Calculated properties

| Compound | Symmetry | Case | Theory | Remark | Anisotropic ¹⁰³Rh hyperfine constant b (A∥ = a + 2b) [MHz] |
|---|---|---|---|---|---|
| β-Si3N4 | P63/m | interstitial Rh, charge -2, spin 1/2, about C3h symmetry, nucleus: Rh with 3 Si at 2.45 to 2.47 Å and 3 N at 2.55 to 2.58 Å, part of the defect and with the most spin | DFT-HSE06 | transition-metal guests' couplings missed their lab check; this charge is never the stable one; the orbital term is left out, and may be large | 0.96 |